First-principles data

When a Lu-on-Hf substitution neighboring a Ca-on-Hf substitution in m-HfO2 is calculated with HSE06 hybrid DFT (remark: the host may rearrange around Ca_Hf–Lu_Hf(+1); the host may rearrange around Ca_Hf(0)), the binding energy (positive if they attract) (Ca_Hf(0) + Lu_Hf(+1) → Ca_Hf–Lu_Hf(+1)) is 0.87 eV.